Simulation summary

| Crystal | Symmetry | Case | Functional | Result | experiment |
|---|---|---|---|---|---|
| IrPtO4 | P-3m1 | +0.8% biaxial strain in the (0001) plane | PBE+D3(BJ) | lattice constant a 3.170 Å; length of lattice vector c 8.292 Å; crystal density 10.39 g/cc; average nearest-neighbour interatomic distance 2.041 Å; distance from oxygen to the closest atom in its first coordination shell 2.032 Å; d_max from O to its first coordination shell 2.050 Å | - |
| rhombohedral Cs6OBr4 | R-3c | under biaxial strain of +1.6% in the (0001) plane | DFT (PBE) | lattice constant a 14.23 Å; length of lattice vector c 17.48 Å; crystal density 3.683 g/cc; average nearest-neighbour interatomic distance 3.202 Å; distance from cesium to the closest atom in its first coordination shell 2.912 Å; d_max from Cs to its first coordination shell 2.912 Å | - |
| monoclinic tantala | C2/m | uniaxial strain ε = -0.8% along [010] | DFT (PBEsol) | lattice constant a 8.633 Å; length of lattice vector b 6.671 Å; length of lattice vector c 5.890 Å; crystal density 5.803 g/cc; average nearest-neighbour interatomic distance 1.878 Å; distance from oxygen to the closest atom in its first coordination shell 1.859 Å | unstrained Ta2O5 (α, tetragonal): density = 8.53 g/cm³ (X-ray) |
| monoclinic Pt3PdGeSi3 | Pm | uniaxial strain ε = -1% along [010] | DFT (r2SCAN) | lattice constant a 5.674 Å; length of lattice vector b 3.559 Å; length of lattice vector c 6.067 Å; crystal density 11.50 g/cc; average nearest-neighbour interatomic distance 2.434 Å; distance from platinum to the closest atom in its first coordination shell 2.411 Å | - |
| layered lithium niobite | - | - | DFT (PBEsol) | lattice constant a 2.891 Å; length of lattice vector c 10.39 Å; crystal density 5.821 g/cc; average nearest-neighbour interatomic distance 2.110 Å; distance from niobium to the closest atom in its first coordination shell 2.125 Å; d_max from Nb to its first coordination shell 2.125 Å | a = 2.906, c = 10.447 Å (hexagonal, X-ray powder diffraction) |
| CuGaO2 | P4mm | - | PBE+D3(BJ) | lattice constant a 3.935 Å; crystal density 5.569 g/cc; average nearest-neighbour interatomic distance 1.996 Å | CuGaO2 (R-3m): density = 6.034 g/cm³ (X-ray) |
| tetragonal WFeCu2Sb2 | P4mm | uniaxial strain ε = +3% along [110] | DFT (PBEsol) | lattice constant a 3.671 Å; length of lattice vector c 7.178 Å; crystal density 10.48 g/cc; average nearest-neighbour interatomic distance 2.561 Å; distance from copper to the closest atom in its first coordination shell 2.493 Å; d_max from Cu to its first coordination shell 2.632 Å | - |
| monoclinic Bi4PO4I | C2/m | - | DFT (PBEsol) | lattice constant a 12.70 Å; length of lattice vector b 3.860 Å; length of lattice vector c 8.145 Å; crystal density 9.118 g/cc; average nearest-neighbour interatomic distance 2.420 Å; β angle of the conventional unit cell 105.3 degrees | - |
| trigonal Al2AsSb | P3m1 | under biaxial strain of -3% in the (0001) plane | DFT (r2SCAN) | lattice constant a 4.053 Å; length of lattice vector c 20.98 Å; crystal density 4.183 g/cc; average nearest-neighbour interatomic distance 2.502 Å; distance from antimony to the closest atom in its first coordination shell 2.572 Å; d_max from Sb to its first coordination shell 2.661 Å | - |
| BaFe2As4 | Fddd | - | DFT (PBE) | lattice constant a 5.790 Å; length of lattice vector b 9.863 Å; length of lattice vector c 21.16 Å | - |
| trigonal MgZn3O4 | P3m1 | under biaxial strain of -1.5% in the (10-10) plane | DFT (PBE) | lattice constant a 3.319 Å; length of lattice vector c 20.73 Å; crystal density 4.853 g/cc; average nearest-neighbour interatomic distance 1.990 Å; distance from oxygen to the closest atom in its first coordination shell 1.976 Å; d_max from O to its first coordination shell 2.009 Å | - |
| rhombohedral Na2TaNbO6 | R3 | under biaxial strain of +1.5% in the (0001) plane | DFT (PBE) | lattice constant a 5.627 Å; length of lattice vector c 13.71 Å; crystal density 5.511 g/cc; average nearest-neighbour interatomic distance 2.040 Å; distance from tantalum to the closest atom in its first coordination shell 1.920 Å; d_max from Ta to its first coordination shell 2.107 Å | - |
| Mo3WSe8 | Imm2 | - | PBE+D3(BJ) | lattice constant a 3.279 Å; length of lattice vector b 25.47 Å; length of lattice vector c 5.680 Å; crystal density 7.723 g/cc; average nearest-neighbour interatomic distance 2.529 Å; distance from selenium to the closest atom in its first coordination shell 2.528 Å | - |
| trigonal InGa3Sb4 | P3m1 | under biaxial strain of +3% in the (0001) plane | DFT (PBEsol) | lattice constant a 4.513 Å; length of lattice vector c 14.27 Å; crystal density 5.351 g/cc; average nearest-neighbour interatomic distance 2.693 Å; distance from gallium to the closest atom in its first coordination shell 2.663 Å; d_max from Ga to its first coordination shell 2.728 Å | - |
| orthorhombic Ga2PAs | Pmn2_1 | - | DFT (PBEsol) | lattice constant a 3.925 Å; length of lattice vector b 7.853 Å; length of lattice vector c 5.534 Å; crystal density 4.777 g/cc; average nearest-neighbour interatomic distance 2.375 Å; distance from arsenic to the closest atom in its first coordination shell 2.431 Å | - |
| SnGeSSe3 | - | isolated sheet | DFT (PBEsol) | lattice constant a 3.654 Å; length of lattice vector b 6.322 Å; average nearest-neighbour interatomic distance 2.525 Å; thickness d from the bottommost to the topmost atom 3.092 Å | - |